Simulation summary

crystal, space group, method, mean separation ⟨d⟩ between actinium and its 4 closest neighbors [Å], mean separation ⟨d⟩ between lutetium and its 4 closest neighbors [Å]
AcLuO₂Se, C2/m, DFT (r2SCAN), 2.504, 2.259